Calculated properties

[r2SCAN+SOC] trigonal Mg₆PtAg₂ (space group #164), (101̄1)-oriented surface, film thickness 14.7 Å (remark: doubtful: it includes the strain energy of another functional's geometry): surface energy γ = 0.86 J/m2